First-principles data

C10H8AuCl2N3O3 (#15) was studied in r2SCAN+rVV10, where its electron effective mass m* equals 6.40 mₑ.

Cs2NaRhCl6 (#225) was studied in r2SCAN+rVV10, where its electron effective mass m* equals 0.86 mₑ.

Within r2SCAN meta-GGA, Ag8Te3Se (#1) is found to have an electron effective mass m* of 0.23 mₑ.

Ba2SnF8 (#12) was studied in r2SCAN meta-GGA, where its electron effective mass m* equals 0.79 mₑ.

Na3Cr3TiS8 (R-3m) was studied in r2SCAN meta-GGA, where its electron effective mass m* equals 1.60 mₑ.

Li2CaNiH8 (#164) was studied in r2SCAN meta-GGA, where its electron effective mass m* equals 0.47 mₑ.

Within r2SCAN meta-GGA, Ag2Zn(SCN)4 (#15) is found to have an electron effective mass m* of 1.40 mₑ.

Within r2SCAN+rVV10, Rb4KBr5 (#71) is found to have an electron effective mass m* of 0.39 mₑ.

Within r2SCAN+rVV10, Rb2MnSe2S (P-1) is found to have an electron effective mass m* of 9.50 mₑ.

Within r2SCAN+U, MnGaNbO6 (P42nm) is found to have an electron effective mass m* of 1.00 mₑ.

Within r2SCAN meta-GGA, Ag7Nb(SO4)6 (#148) is found to have an electron effective mass m* of 41.00 mₑ.

ScU3O10 (#2) was studied in HSE06 hybrid DFT, where its electron effective mass m* equals 20.00 mₑ.

Li2NpO4 (#62) was studied in r2SCAN meta-GGA, where its electron effective mass m* equals 3.20 mₑ.

cesium orthoborate (Cs3BO3) (#55) was studied in r2SCAN meta-GGA, where its electron effective mass m* equals 0.49 mₑ.

Within r2SCAN meta-GGA, Li3Mg2USe6 (#12) is found to have an electron effective mass m* of 6.00 mₑ.

Rb4TlZn3F12 (Im-3m) was studied in r2SCAN meta-GGA, where its electron effective mass m* equals 7.70 mₑ.